crystalline LaF₃ [P-3c1], etch reaction LaF3(s) + 2 Hhfac(g) → LaF(hfac)2(g) + 2 HF(g); ωB97M-V//r2SCAN+rVV10 (remark: only r2SCAN+rVV10 has a lab check's verdict); energy change of the overall reaction per etched atom: 3.65 eV
ruthenium monoaluminide [Pm3̄m], step running parallel to [011] on Al-terminated (100) terraces, unreconstructed, one layer high, from the vicinal (5 -1 1) surface with terraces 10.5 Å wide, second lowest-energy edge termination in PBEsol at midway chemical potentials, whose least coordinated atom is Al with 4 neighbours, with 1 more Al atom per period than the crystal and its terraces would have; r2SCAN+rVV10 on rescaled PBEsol geometries (remark: such dipoles came out smaller than the few measured ones); step-induced dipole moment μ per edge repeat (μ > 0 lowers the work function): -0.694 D
Al–Gd co-doped polar o-phase HfO₂ (Pca2_1) with Al on 3.12% and Gd on 3.12% of cation sites, compensated by vacancies on 1.56% of O sites, zero stress, single Hf₃₀AlGdO₆₃ SQS, lowest-energy unconstrained switching path found, 32 f.u. reversed; HSE06 on r2SCAN+rVV10 geometries (remark: not checked against measurements); transition-state energy for polarization switching, relative to the initial polar state: 38.4 meV per formula unit
amorphous HfO2 with 6.7 OH per nm², reaction O-H* + HfCp2Me2 → O-Hf(C5H5)Me2* + CpH (HfCp2Me2 = bis(cyclopentadienyl)dimethylhafnium) at a full inhibitor layer of acetic acid (bound by AcOH + OH* → C2H3O2* + H2O; 6.7 per nm²), less one molecule per cell,, 1.19 nm² cell, gas at 10 Pa; transition-state theory on rev-vdW-DF2//r2SCAN+rVV10 (remark: not checked against measurements; a surface atom is drawn up, over an unknown barrier; from a constrained structure, not a true saddle; one patch of a glass that a learned potential made; with estimated vibrations); log10 of the rate constant from the adsorbed state in s⁻¹ at 250 °C: -12.6
amorphous TiO₂ with 4.1 OH/nm², tricarbonyl(trimethylenemethane)ruthenium adsorbed on a full inhibitor layer of acetylacetone (enol) (bound by Hacac + OH* → C5H7O2* + H2O; 2.0 per nm²), less one molecule per cell,, 1.46 nm² of surface per supercell; optB88-vdW//r2SCAN+rVV10 (remark: not checked against measurements; one patch of a glass that a learned potential made); adsorption energy for molecular (undissociated) adsorption, negative if favorable: -0.97 eV
gas-phase dissociation SiCpH⁺ → SiCp + H⁺; ωB97M-V//ωB97X-D3(BJ) (remark: not checked against measurements); dissociation energy at 0 K: 9.19 eV
clean Cu₂O(111), ordered monolayer of the phosphonic acid C6H7O3P (R-PO(OH)2 → RPO3H* + H*, R = phenyl, H* on a surface anion), molecular coverage 3.23 nm⁻², 1 per periodic cell; rev-vdW-DF2 (remark: not checked against measurements; a non-stoichiometric surface may be more stable; includes a rearrangement of the surface); monolayer formation energy per molecule from the uncoated substrate and the vapor (negative values favorable): -2.46 eV; reaction energy per unit area relative to the uncoated surface and gas-phase molecules (negative = favorable): -7.9 eV/nm²
NH₂ adsorbed on Si₀.₅Ge₀.₅(100) with OH on the Si and H on the Ge of each dimer, on alternate sides of the row, molecular adsorbate, areal density 0.82 nm⁻²; ωB97M-V//r2SCAN+rVV10 (remark: not checked against measurements; one random arrangement of the alloy; at best metastable, as a reacted form is lower in r2SCAN+rVV10; a bond of the surface opens); electronic adsorption energy ΔE_ads, exothermic negative: -2.26 eV
4H-carborundum, interstitial Co atom (Coᵢ), Δμi = 0 for all elements, relative to the elemental phases; r2SCAN with HSE06 band edges (remark: a lower state may be missing; not checked against measurements); energy of defect formation with the Fermi level at the gap centre: 4.61 eV; stable charge state q at midgap EF: 1 e
isolated N⁰–K⁰ atom pair, K → N (at rest), vs. E_lab, classical scattering on the repulsive part of V(r), lowest state found; scalar-relativistic r2SCAN (remark: not checked against measurements); elastic stopping cross section at 379 eV: 298 eV Å²; elastic stopping cross section at 1137 eV: 519 eV Å²; elastic stopping cross section at 3791 eV: 735 eV Å²; elastic stopping cross section at 11374 eV: 866 eV Å²
zinc-blende InP [F-43m], F on P's site, neutral, F relaxed off the site, like an interstitial beside a vacancy; r2SCAN + T-matrix (remark: not checked against measurements; rough, as an atom is too loosely held to be harmonic); phonon frequency at the scattering resonance: 3.1 THz
elemental silicon, complex formed by a substitutional Ga dopant and an interstitial F atom (Ga_{Si}–Fᵢ), charge 0, C1 symmetry, local vibrational mode: the only one, mainly a stretch of Si-F; DFT (r2SCAN); fractional contribution of the defect's fluorine atom to the kinetic energy of the mode: 0.68; fraction of the mode's kinetic energy on a Si atom 1.65 Å from the defect's F atom: 0.32; angle between ⟨111⟩ and the displacement of the defect F atom: 6 deg
organosilicate glass (SiCOH) with two methyl groups to three Si (modelled as Si27C18O45H54), reaction Si-O + H2 → Si-H + H-O of one molecule with one Si-O bond, at one 1.61 Å bond picked as typical, with the attacked Si bonded to 4 O, and the leaving O to 2 Si at an angle of 145° to the bond; r2SCAN+rVV10 (remark: this method missed its lab check on reaction energies; the glass is a bond-switching model); ΔGr (T = 25 °C, pi = 1 bar for every gas): 1.84 eV; ΔGr (T = 400 °C, pi = 1 bar for every gas): 2.32 eV; ΔGr (T = 900 °C, pi = 1 bar for every gas): 2.95 eV
ZnF₂(110) with an extra ZnF₂ formula unit, reaction Zn(CH3)* + F* → ZnF(CH3)(g) at the added Zn atom (originally bonded to 5 F), periodic surface cell, 1.65 nm² in area; ωB97M-V//r2SCAN+rVV10 (remark: not checked against measurements); desorption energy (E_des) of the etch product: 1.68 eV
gas-phase reaction La(iPrCp)3 → La(iPrCp)2 + iPrCp; r2SCAN-D4//PBE0-D3(BJ) (remark: not checked against measurements); DH_298 (bond dissociation enthalpy): 397.7 kJ mol⁻¹
TiO₂:Sc,Sb (rutile, 1 Sc_Ti + 1 Sb_Ti in 8 f.u.), lowest-energy configuration found, relaxed to zero stress, space group C2/m; r2SCAN+rVV10 (remark: not checked against measurements); O-projected weight of the valence band edge: 0.98; Ti contribution to the conduction band minimum: 0.78; O contribution to the conduction band minimum: 0.14; Sb contribution to the conduction band minimum: 0.07